formula & symmetry & functional & result \\
\hline
Mg2Rh4AlGe & P4/mmm & r2SCAN & unscreened Drude plasma energy 4.68 eV; smallest principal Drude plasma energy ħω_p 4.47 eV; lowest plasmon excitation energy 18.87 eV; solar absorptance of an opaque sample 45 %; fraction of daylight transmitted by a 10-nm-thick film 26 %; width of the hyperbolic region 0.00 eV \\
ScAg3Zn8 & P3m1 & r2SCAN & unscreened Drude plasma energy 3.98 eV; smallest principal Drude plasma energy ħω_p 3.61 eV; lowest plasmon excitation energy 11.16 eV; plasmonic quality factor −ε1/ε2 at 633 nm 0.40; solar absorptance of an opaque sample 34 %; fraction of daylight transmitted by a 10-nm-thick film 20 % \\
Li4Pt2AlGe & P-4m2 & r2SCAN & unscreened Drude plasma energy 6.49 eV; smallest principal Drude plasma energy ħω_p 5.77 eV; lowest plasmon excitation energy 15.50 eV; plasmonic quality factor −ε1/ε2 at 633 nm 2.8; solar absorptance of an opaque sample 21 %; fraction of daylight transmitted by a 10-nm-thick film 51 % \\
NaAlSi & P4/nmm & r2SCAN & unscreened Drude plasma energy 1.65 eV; smallest principal Drude plasma energy ħω_p 0.26 eV; lowest plasmon excitation energy 13.72 eV; solar absorptance of an opaque sample 61 %; fraction of daylight transmitted by a 10-nm-thick film 37 %; width of the hyperbolic region 0.13 eV \\